Relaxed structures from a DFT study of these cases:
- bulk polar (Pca21) ZrO2; stress-free
- bulk fcc Pt; stress-free
- a shorted capacitor of polar (Pca21) ZrO2 (001) between Pt(110) electrodes; 8 cation planes thick, fcc Pt strained to fit the film, abrupt single-domain model

They can include metastable forms, forms that only their symmetry keeps from distorting, and reference structures, such as a clean host or a free molecule. Many lattices were held, and may come from another functional. Learned potentials proposed many of the starting structures, and made any amorphous part.

A periodic stack of film and electrode (96 O, 56 Pt and 48 Zr atoms), relaxed in r2SCAN+rVV10 with its third lattice vector free:
200
Lattice="5.2694 0 0 0 15.1772 0 0.8426 -2.2131 31.8543" pbc="T T T"
Zr 5.165 4.802 0.049
Zr 2.533 7.594 0.026
Zr 5.074 10.092 0.011
Zr 2.507 2.662 0.109
Zr 5.117 15.012 0.053
O 0.763 6.627 0.599
O 3.352 0.894 0.703
O 0.711 1.603 0.676
O 3.413 5.937 0.678
O 3.397 11.078 0.657
O 0.753 11.76 0.65
O 1.41 9.071 1.068
O 4.049 8.625 1.226
O 1.41 4.002 1.344
O 4.035 13.684 1.292
O 1.401 14.114 1.304
O 4.046 3.571 1.365
Zr 0.177 7.631 2.485
Zr 2.807 10.027 2.49
Zr 2.83 -0.091 2.574
Zr 0.201 2.568 2.6
Zr 2.847 4.956 2.614
Zr 0.197 12.707 2.565
O 1.984 6.705 3.143
O 4.621 0.852 3.229
O 1.995 1.637 3.225
O 4.629 5.94 3.214
O 4.591 10.977 3.16
O 1.966 11.725 3.205
O 1.238 9.036 3.705
O 1.28 3.988 3.842
O 3.877 8.639 3.754
O 3.902 13.678 3.813
O 1.268 14.095 3.816
O 3.919 3.569 3.852
Zr 5.122 10.003 5.049
Zr 5.131 -0.123 5.115
Zr 2.5 2.604 5.131
Zr 5.137 4.948 5.123
Zr 2.496 7.667 5.054
Zr 2.492 12.714 5.098
O 3.338 0.857 5.739
O 0.7 1.628 5.736
O 3.325 5.924 5.699
O 0.711 6.695 5.708
O 3.347 10.978 5.71
O 0.695 11.739 5.707
O 4.056 8.623 6.309
O 1.422 9.05 6.294
O 1.417 14.093 6.348
O 4.05 3.573 6.366
O 1.416 3.985 6.366
O 4.049 13.678 6.353
Zr 2.823 -0.116 7.636
Zr 5.458 2.6 7.644
Zr 2.824 4.964 7.637
Zr 5.466 7.669 7.608
Zr 2.83 10.007 7.608
Zr 5.459 12.705 7.63
O 4.631 5.921 8.223
O 1.987 6.707 8.238
O 4.618 10.968 8.241
O 1.992 11.75 8.232
O 4.619 0.855 8.258
O 1.989 1.634 8.253
O 3.903 3.576 8.881
O 1.268 3.991 8.885
O 3.906 8.621 8.865
O 1.27 9.055 8.861
O 3.902 13.679 8.885
O 1.268 14.097 8.876
Zr 5.126 -0.12 10.156
Zr 2.495 2.61 10.155
Zr 5.128 4.97 10.157
Zr 2.482 7.677 10.158
Zr 5.116 10.004 10.161
Zr 2.488 12.704 10.163
O 3.308 5.907 10.73
O 0.679 6.728 10.741
O 3.312 10.949 10.746
O 0.669 11.774 10.734
O 3.329 0.855 10.772
O 0.689 1.644 10.757
O 4.044 3.568 11.4
O 1.415 3.997 11.41
O 4.032 8.614 11.423
O 1.397 9.064 11.422
O 4.045 13.678 11.418
O 1.407 14.112 11.409
Zr 5.466 2.601 12.649
Zr 2.833 -0.107 12.668
Zr 2.841 4.982 12.668
Zr 5.472 7.667 12.699
Zr 2.84 10.003 12.706
Zr 5.47 12.7 12.68
O 2.016 1.673 13.241
O 4.691 5.841 13.164
O 2.039 6.761 13.198
O 4.674 10.912 13.201
O 2.057 11.834 13.16
O 4.655 0.834 13.261
O 3.937 3.534 13.932
O 1.292 3.998 13.945
O 1.298 14.143 13.949
O 3.933 8.589 13.975
O 1.295 9.069 13.978
O 3.93 13.679 13.953
Zr 2.472 2.619 15.149
Zr 5.109 4.935 15.148
Zr 2.483 12.699 15.139
Zr 5.116 -0.096 15.177
Zr 2.453 7.655 15.217
Zr 5.085 10.003 15.225
O 3.224 5.758 15.474
O 0.55 6.788 15.521
O 3.175 10.843 15.504
O 0.595 11.889 15.474
O 3.234 0.79 15.638
O 0.646 1.704 15.699
O 1.313 -1.038 16.518
O 3.962 3.486 16.523
O 1.334 3.991 16.529
O 3.978 8.524 16.515
O 1.35 9.119 16.523
O 3.967 13.644 16.524
Zr 2.799 -0.052 17.547
Zr 2.824 5.084 17.5
O 4.77 10.708 17.535
Zr 5.457 12.551 17.502
O 2.144 6.932 17.576
Zr 5.508 7.597 17.611
Zr 2.881 10.029 17.638
Zr 5.475 2.596 17.694
O 4.686 0.757 17.848
O 4.767 5.705 17.871
O 2.128 11.913 17.854
O 2.036 1.762 18.139
Pt 4.694 4.465 19.639
Pt 2.229 13.101 19.652
Pt 4.626 0.4 19.896
Pt 4.564 8.642 19.917
Pt 1.94 8.719 19.872
Pt 2.033 4.618 19.995
Pt 1.967 0.733 20.051
Pt 4.818 12.731 20.071
Pt 0.663 6.629 21.138
Pt 3.272 10.745 21.072
Pt 3.305 6.644 21.172
Pt 0.661 10.604 21.25
Pt 0.674 2.757 21.325
Pt 3.344 2.757 21.314
Pt 3.295 -0.86 21.812
Pt 0.691 -0.828 21.837
Pt 1.991 8.602 22.716
Pt 4.625 8.561 22.719
Pt 2.012 4.824 22.831
Pt 4.656 4.768 22.757
Pt 2 12.263 23.023
Pt 4.626 12.261 22.983
Pt 4.633 1.188 23.124
Pt 2.002 1.171 23.159
Pt 3.309 6.752 24.229
Pt 0.675 6.708 24.303
Pt 0.667 10.307 24.368
Pt 3.309 10.319 24.366
Pt 0.73 -0.99 24.538
Pt 3.349 3.122 24.548
Pt 3.35 -0.949 24.558
Pt 0.709 3.108 24.565
Pt 4.73 1.106 25.937
Pt 1.954 8.538 25.928
Pt 4.585 8.524 25.926
Pt 2.103 1.23 26.046
Pt 2.004 4.979 25.989
Pt 4.652 5.04 25.975
Pt 2.012 12.063 26.024
Pt 4.646 12.095 25.996
Pt 0.739 -0.953 27.193
Pt 3.376 -0.93 27.222
Pt 3.262 6.811 27.536
Pt 5.902 6.815 27.542
Pt 3.281 10.241 27.682
Pt 5.908 10.241 27.697
O 4.339 3.896 27.778
Pt 2.371 3.182 27.87
Pt 5.342 2.239 28.208
Pt 2.034 12.396 28.736
Pt 4.665 12.455 28.834
Pt 2.116 0.679 28.935
Pt 4.73 -0.023 29.338
Pt 4.583 5.197 29.285
Pt 1.874 8.344 29.341
Pt 4.494 8.533 29.283
Pt 1.955 5.348 29.361
O 4.558 6.741 30.59
O 4.688 1.432 30.745
O 2.058 1.619 30.707
O 4.672 11.639 30.658
O 2.047 11.869 30.672
Zr 3.329 10.648 31.834
